Simulation summary

| Compound | System | Functional | Remark | Binding energy (positive if bound) relative to interstitial F 6.3 Å into the amorphous InGaZnO4 (Fermi level at the VBM of amorphous InGaZnO4) [eV] | Binding energy (positive if bound) relative to interstitial F 6.3 Å into the amorphous InGaZnO4 (Fermi level at mid-gap of amorphous InGaZnO4) [eV] | Binding energy (positive if bound) relative to interstitial F 6.3 Å into the amorphous InGaZnO4 (Fermi level at the CBM of amorphous InGaZnO4) [eV] |
|---|---|---|---|---|---|---|
| Sn on Ga's site with added F near the interface of amorphous Al2O3 on amorphous InGaZnO4 | 0.6 Å into the amorphous InGaZnO4 from interface 1 | r2SCAN meta-GGA | one site in one model; the passivant doesn't stay bonded at the defect; its depth differs with its charge; not checked against measurements | 0.60 | 0.60 | 0.60 |